DFT results

diamond cubic Si, carbon-platinum pair (CSi–PtSi), charge -1, spin 1/2, about Cs symmetry, nucleus: C with 3 Si at 1.93 Å and 1 Pt at 2.19 Å, part of the defect, 2.19 Å from the atom with the most spin
functional: DFT-HSE06
smallest-magnitude principal value of the ¹³C hyperfine tensor: -1.18 MHz
intermediate-magnitude principal value of the ¹³C hyperfine tensor: -7.78 MHz
A(¹³C) principal value (largest in magnitude): -8.67 MHz
core-polarization contribution to the ¹³C isotropic hyperfine coupling constant: -1.11 MHz

M-phase (P21/c) ZrO2 (100) film with 6 layers of metal ions and vacuum on both sides, 2 substitutional (NH)_O per 28 Å² of each surface
functional: r2SCAN+rVV10
remark: not checked against measurements
cation layer 1–2 spacing change vs. bulk (layer 1 at surface, avg. of both sides): -5.8 %
cation layer 2–3 spacing change vs. bulk (layer 1 at surface, avg. of both sides): -0.3 %
cation layer 3–4 spacing change vs. bulk (layer 1 at surface, avg. of both sides): -0.3 %

CCO* dissociation into CO* and C* on Mo(110)
functional: harmonic transition-state theory on RPBE//rev-vdW-DF2
decadic logarithm of the forward rate coefficient in s⁻¹ at 200 °C: 7.0
decadic logarithm of the forward rate coefficient in s⁻¹ at 300 °C: 8.2
decadic logarithm of the forward rate coefficient in s⁻¹ at 400 °C: 9.1
log10 of the reverse rate coefficient in s⁻¹ per surface site at 300 °C, for unit coverages of the reacting species: 5.4

amorphous oxide with a metal composition of In:Ga:Zn = 1:1:2, O atom (bonded to 1 Ga and 2 Zn; 3.10 Å from the defect) at an O vacancy (charge +2; the missing O was bonded to 1 In, 1 Ga and 2 Zn; nearest metals Zn at 1.7 Å, In at 2.3 Å, Ga at 2.5 Å, Zn at 3.1 Å and Zn at 3.3 Å)
functional: HSE06 on r2SCAN geometries
remark: such values missed their lab check; a learned potential made the glass; includes a lasting rearrangement of the glass
nuclear quadrupole coupling constant C_Q of ¹⁷O: 6.24 MHz

low-density a-InGaZnO4 model with ρ = 5.24 g·cm⁻³, Zn atom (bonded to 5 O; 3.39 Å from the defect) at interstitial H (charge -1; as H on metal; nearest metals In at 1.8 Å, In at 2.8 Å, Ga at 3.0 Å, Zn at 3.2 Å and In at 3.3 Å)
functional: DFT-r2SCAN
remark: such values missed their lab check; a learned potential made the glass; usually not the lowest form at this charge; includes a lasting rearrangement of the glass; the sign means little, as η is near 1
⁶⁷Zn quadrupolar coupling constant C_Q: -6.4 MHz
asymmetry ηQ of the quadrupole coupling tensor: 0.90

wurtzite Al0.83Sc0.17N with Y on 8.33% of the cation sites, stress-free, one quasi-random Al36Sc8Y4N48 cell
functional: DFT-PBEsol
ε⊥^S (static, E ⊥ c): 9.81
εzz (static, z ∥ c) at constant strain: 12.99

amorphous oxide with a metal composition of In:Ga:Zn = 4:2:3, Ga atom (neighbours O at 1.82, 1.91 and 1.95 Å; H at 1.57 Å; nearest metal Zn at 2.97 Å; 1.57 Å from the defect) at an O vacancy holding one H (charge -1; as H on metal; the missing O was bonded to 1 In, 1 Ga and 1 Zn; nearest metals Zn at 1.8 Å, In at 1.8 Å, In at 2.8 Å, In at 2.9 Å and Ga at 3.1 Å)
functional: LAK on r2SCAN geometries
remark: such values missed their lab check; a learned potential made the glass; metals trap two of the electrons, and in HSE06 such forms are almost never as stable as charge +1
⁷¹Ga QCC (C_Q): -24.6 MHz
asymmetry ηQ of the quadrupole coupling tensor: 0.81

an isolated pair of neutral Mg and Ag atoms, lowest electronic state found, relative to the separate atoms
functional: scalar-relativistic Hartree-Fock
remark: not checked against measurements
E_int at R = 0.5 Å: 1089.5 eV
E_int at R = 0.6 Å: 621.1 eV
E_int at R = 0.7 Å: 376.1 eV
E_int at R = 0.8 Å: 238.5 eV
E_int at R = 0.9 Å: 155.1 eV
E_int at R = 1 Å: 100.2 eV

adsorbed TaF4 on Al-terminated Al3Ta(110)
functional: r2SCAN+rVV10//rev-vdW-DF2
remark: the same calculation in rev-vdW-DF2 missed its lab check on binding energies
adsorption free energy in the harmonic approximation at 200 °C and 10 Pa: -1.90 eV
adsorption free energy in the harmonic approximation at 300 °C and 10 Pa: -1.61 eV
adsorption free energy in the harmonic approximation at 400 °C and 10 Pa: -1.33 eV

SiCl2(a) → SiCl(a) + Cl(a) on the Si-terminated (111) face of TiSi2, Strukturbericht C54
functional: r2SCAN+rVV10//rev-vdW-DF2
remark: not checked against measurements
energy of reaction with all species adsorbed separately: 0.17 eV

dehydrated a-SiO2 (strained, exposed Si sites, 1.4 free OH nm⁻²), C atom (bonded to 3 F and C) of intact adsorbed CF3COOH, coverage = 0.69/nm2
functional: PBEsol ΔSCF on r2SCAN+rVV10 geometries
remark: its lab check passed, but had no case like this; one small patch, and a learned potential made the glass; the surface is metastable, as it has a lower form; at best metastable, as a reacted form is lower; less sure, as electrons probably drifted into a level that the hole pulls down
BE(C 1s) relative to E_vac of the surface prior to adsorption (single-line experimental calibration): 299.52 eV

gas-phase dissociation AlMe3(NH3) → AlMe2(NH3) + CH3
functional: B2GP-PLYP-D3(BJ)//ωB97X-D3(BJ)
remark: not checked against measurements
bond cleavage energy at 0 K: 3.61 eV

a-C:H network whose H atomic fraction is 36% (represented by C96H54), one CO molecule, lowest-energy solute site in one amorphous cell, centred 2.08 Å from the nearest atom of the solute-free host, minimum solute–host separation r(C–H) = 2.25 Å
functional: r2SCAN on r2SCAN+rVV10 geometries
remark: not checked against measurements; the glass is a bond-switching model; for the intact gas, which may also react with the glass
solution energy (relative to the free gas, negative if bound): 0.47 eV

the gas-phase dissociative electron attachment e⁻ + RuCl(CO)4 → Ru(CO)4⁻ + Cl
functional: r2SCAN-D4//ωB97X-D3(BJ)
remark: not checked against measurements
minimum energy thermochemically required for the reaction at 0 K: 0.76 eV

bare tungsten(110), reaction AlMe3 → C3H8Al* + H* (by C-H scission; AlMe3 = trimethylaluminium) at a full inhibitor layer of bis(dimethylamino)dimethylsilane (bound by SiMe2(NMe2)2 → SiC4H12N* + C2H6N*; 1.3 per nm²), 1.48 nm² supercell
functional: optB88-vdW//r2SCAN+rVV10
remark: not checked against measurements
adsorbed-product state energy with respect to the isolated reactants: -0.86 eV

gas-phase reaction V(NMe2)4 + H2O → V(NMe2)3(OH) + HNMe2
functional: r2SCAN-D4//PBE0-D3(BJ)
remark: not checked against measurements; the barrier from the reactants' complex may be much higher
ΔH‡ (298 K), one step, relative to separated reactants: 6.8 kJ mol⁻¹